Simulation summary

PET-OMAD-S (machine-learned potential) gives MgAu<sub>8</sub>Al<sub>2</sub> intermetallic in C2/m a heat of formation of -0.34 eV per atom.
DFT-PBEsol gives a film, in (100) orientation, of scandium selenide (Sc<sub>2</sub>Se) (t ≈ 7 Å, outermost Sc atoms replaced with Lu) a WF of 3.41 eV.